DFT results

compound	case	theory	remark	result
HfO2 (amorphous, 6.7 surface F per nm²)	methoxo(methyl)bis(methylcyclopentadienyl)hafnium adsorbed, supercell area of 1.19 nm²	transition-state theory on ωB97M-V//r2SCAN+rVV10	not checked against measurements; one patch of a glass that a learned potential made; the slab has a lower form	kB T² d ln k_des/dT for molecular desorption at 250 °C 2.06 eV; log10(k_des/s⁻¹) for molecular desorption at 150 °C -4.0; log10(k_des/s⁻¹) for molecular desorption at 250 °C 0.7; log10(k_des/s⁻¹) for molecular desorption at 350 °C 3.9; log10(k_des/s⁻¹) for molecular desorption at 450 °C 6.2
Ru(0001) (clean surface)	triisobutylaluminium adsorbed on a full inhibitor layer of aniline (bound by aniline → C6H6N* + ½ H2; 1.9 per nm²), less one molecule per cell,, supercell area of 1.57 nm²	transition-state theory on optB88-vdW//r2SCAN+rVV10	not checked against measurements; with estimated vibrations	kB T² d ln k_des/dT for molecular desorption at 250 °C 2.19 eV; log10(k_des/s⁻¹) for molecular desorption at 150 °C -6.6; log10(k_des/s⁻¹) for molecular desorption at 250 °C -1.6; log10(k_des/s⁻¹) for molecular desorption at 350 °C 1.8
a-SiO2 (4.1 OH/nm²)	Mo(CO)6 adsorbed on a full inhibitor layer of octylphosphonic acid (bound by OctPO3H2 + OH* → PC8H18O3* + H2O; 4.1 per nm²), less one molecule per cell,, supercell area of 1.45 nm²	transition-state theory on HSE06-D3(BJ)//r2SCAN+rVV10	not checked against measurements; one patch of a glass that a learned potential made; the reference layer relaxed to a lower form; the slab has a lower form; with estimated vibrations	kB T² d ln k_des/dT for molecular desorption at 250 °C 0.40 eV; log10(k_des/s⁻¹) for molecular desorption at 150 °C 11.7; log10(k_des/s⁻¹) for molecular desorption at 250 °C 12.6
a-Al2O3 (7.2 OH/nm²)	MoO2Cl2 adsorbed on a full inhibitor layer of trimethoxy(phenyl)silane (bound by SiPh(OMe)3 + H* → SiC8H11O2* + CH4O; 1.8 per nm²), supercell area of 1.11 nm²	transition-state theory on ωB97M-V//r2SCAN+rVV10	not checked against measurements; one patch of a glass that a learned potential made; the slab has a lower form; with estimated vibrations	kB T² d ln k_des/dT for molecular desorption at 400 °C 0.84 eV; log10(k_des/s⁻¹) for molecular desorption at 250 °C 10.4; log10(k_des/s⁻¹) for molecular desorption at 400 °C 12.2